Calculated properties

According to PBE, N substituting for O in CuO (P42/mmc) (25% N) has a D(E) averaged from about 0.4 eV below to about 0.4 eV above E_F of 0.459 states/eV per atom.

According to PBEsol, neutral antisite Ta on the Nb sublattice in tantalum niobium carbide TaNbC (P3m1) (periodic cell with 27 atoms) has a D(E) averaged from about 0.4 eV below to about 0.4 eV above E_F of 0.361 states/eV per atom.

At the PBEsol level, Ge substituting for Ga in Li2Ga (Cmcm) (1 in 12) shows a D(E) averaged from about 0.4 eV below to about 0.4 eV above E_F of 0.221 states/eV per atom.

According to PBEsol, the platinum nickel silicide Pt₃NiSi₄ (Cm) has a D(E) averaged from about 0.4 eV below to about 0.4 eV above E_F of 0.239 states/eV per atom.